Formula; Symmetry; Method; Result
TiWSi4; F222; DFT-PBEsol; volume 13.5 Å³ per atom
copper(III) oxide; Fdd2; DFT-r2SCAN; bulk modulus 117 GPa